an 8-layer stack of BN in Ab Bc Ca Ab Bc Ca Ab Bc stacking, sites lettered from the bottom, anions in capitals; LDA (remark: not checked against measurements; the LDA lacks long-range dispersion); interlayer binding energy Eb per interface 10.26 meV Å⁻²
5-monolayer MoS2 film with AbA BaB AbA BaB AbA stacking order, stacking listed bottom to top, anions in uppercase; LDA (remark: not checked against measurements; the LDA lacks long-range dispersion); interlayer binding energy Eb per interface 12.86 meV Å⁻²
3-monolayer-thick WS2 film stacked AbA/BcB/AbA, stacking listed bottom to top, anions in uppercase; r2SCAN+rVV10 (remark: not checked against measurements); interlayer binding energy Eb per interface 22.02 meV Å⁻²
4L-WSe2 in the AbA-BcB-AbA-BcB configuration, stacking listed bottom to top, anions in uppercase; r2SCAN+rVV10 (remark: not checked against measurements); interlayer binding energy Eb per interface 21.81 meV Å⁻²
a 3-layer stack of α-In2Se3 (fourfold side down) in AbBcA BcCaB CaAbC stacking, sites lettered from the bottom, anions in capitals; LDA (remark: not checked against measurements; rough, as the gap is nearly or fully closed; the LDA lacks long-range dispersion); interlayer binding energy Eb per interface 12.71 meV Å⁻²